First-principles data

compound  symmetry  system  functional  remark  result
aqueous-phase [TaO(C₂HO₄)(C₂O₄)(H₂O)₂]  -  pentagonal bipyramidal, singlet, ligand bound by 4 carboxyl O, protonated at carboxyl O; ligand, in any protonation state: oxalate  B3LYP-D4/C-PCM with no outer waters  -  d(O–H) of the most positively charged hydrogen 0.981 Å; vibrational ZPE 309.7 kJ mol⁻¹; CN_Ta 7
zinc-blende GaAs  F-43m  Hf on Ga's site, charge +1, atom: Ga with 4 As at 2.44 to 2.48 Å, 4.1 Å from the defect  PBEsol ΔSCF on r2SCAN geometries  such values missed their lab check, which had only other elements; one k-point can split like atoms by about 0.3 eV  Ga 2p core-level shift relative to the perfect crystal 0.25 eV
the aqueous cleavage of the Si-N bond of Si(OH)3-NHBH2 (a cluster model of SiBN) by HF with H3O⁺  -  3 further explicit waters, etchant at 1 mol/L, its parts already together, associative path  ωB97M-V/C-PCM//B3LYP-D4  this method missed its lab check  ΔG of the reactant complex vs. separated reactants (25 °C) 29.0 kJ mol⁻¹; G_rel of the 1st TS (Si–F formation with 3-fold H transfer, 25 °C, separated reactants as reference) 71.8 kJ mol⁻¹; relative free energy ΔG of the adduct IM1 at 25 °C (separated reactants taken as zero) 18.4 kJ mol⁻¹; Gibbs free energy of TS2 (2 H transfers) relative to the separated reactants at 25 °C 62.9 kJ mol⁻¹; Gibbs energy ΔG of the 2nd intermediate (addition complex) relative to the infinitely separated reactants at 25 °C 49.1 kJ mol⁻¹; relative Gibbs energy of intermediate 3 (adduct, 25 °C, separated reactants = 0) 23.4 kJ mol⁻¹
methylated a-SiO₂ slab modeling SiOCH, bearing 2.8 Si-CH₃ groups and 1.4 OH groups per nm²  -  reaction O-H* + CoCp2 → O-Co(C5H5)* + CpH (CoCp2 = bis(cyclopentadienyl)cobalt) at a full inhibitor layer of bis(dimethylamino)dimethylsilane (bound by SiMe2(NMe2)2 + H* → SiC4H12N* + C2H7N; 0.7 per nm²), A = 1.45 nm², P = 10 Pa  transition-state theory on r2SCAN+rVV10  not checked against measurements; one patch of a glass that a learned potential made; the slab may have a lower form; with estimated vibrations  E_a for desorption of the gaseous product (Arrhenius, 250 °C) 1.17 eV; log10 of the attempt frequency for desorption of the volatile product in s⁻¹ at 250 °C 19.2; decadic logarithm of the rate constant for release of the gaseous product from the surface in s⁻¹ at 250 °C 7.9
pristine monoclinic HfO₂(1̄11)  -  reaction Hf* + 2 BBr3(g) → [2 B in Hf's place, with 2 Br adsorbed]* + HfBr4(g) at a top Hf atom (originally bonded to 6 O), 1.31 nm² supercell  r2SCAN+rVV10  not checked against measurements  conversion reaction energy -5.48 eV
clean Mo(110)  -  tricarbonyl(cycloheptatriene)molybdenum adsorbed on a full inhibitor layer of (dimethylamino)trimethylsilane (bound by SiMe3(NMe2) → SiC5H14N* + ½ H2; 2.0 per nm²), surface cell area 1.54 nm²  r2SCAN+rVV10  not checked against measurements; it binds more strongly between the inhibitors  molecular ΔE_ads (negative for binding) -0.59 eV
the gas-phase dissociative electron attachment e⁻ + SiH2(OH) → SiH2 + OH⁻  -  -  r2SCAN-D4//ωB97X-D3(BJ)  not checked against measurements  thermodynamic threshold (T = 0 K) 2.86 eV
a shorted capacitor of polar (Pca21) ZrO2 (001) between Ni-ended NiSi2(001) electrodes  -  8 cation planes thick, fluorite-type NiSi2 strained to fit the film, abrupt single-domain model, polarization counted from cubic fluorite, at the interface that the polarization points toward  r2SCAN+rVV10  not checked against measurements; the electrode is strained by up to 5.8%  distance along the interface normal from the film's last cations to the 1st electrode layer 1.81 Å; corrugation of the electrode plane nearest the film 0.00 Å; areal Bader charge density of the nearer half of the electrode -1.75 e/nm²; ⟨q_Bader⟩ of the film's outermost O atoms -1.28 e; signed distance from the film's outermost cation plane to its outermost oxygen atom (outward positive) 0.02 Å